Simulation summary

Compound	Space group	Case	Functional	Remark	Result
magnesia	Fm-3m, no. 225	Cr(Mg) defect, charge +1, spin 3/2, about Oh symmetry, nucleus: Cr with 6 O at 2.02 Å, part of the defect and with the most spin	PBEsol on HSE06 geometries	not checked against measurements	⁵³Cr quadrupolar coupling constant CQ 0.00 MHz
anatase titania	-	Cr(Ti) defect, charge +1, spin 1/2, about Cs symmetry, nucleus: Cr with 6 O at 1.63 to 2.07 Å, part of the defect and with the most spin	HSE06 hybrid DFT	not checked against measurements	⁵³Cr quadrupolar coupling constant CQ -12.9 MHz; ηQ 0.18